DFT results

| Crystal | Case | Method | Remark | Calculated band gap (counting any defect levels) [eV] |
|---|---|---|---|---|
| tetragonal (P42/nmc) Hf0.5Zr0.5O2 with Sr on 3.12% of the cation sites, compensating vacancies on 1.56% of the O sites and uncompensated vacancies on 1.56% of the O sites | stress-free, one quasi-random Zr16Hf15SrO62 cell | DFT-HSE06 | not checked against measurements; the tetragonal cell is distorted, and is tetragonal only on average | 2.29 |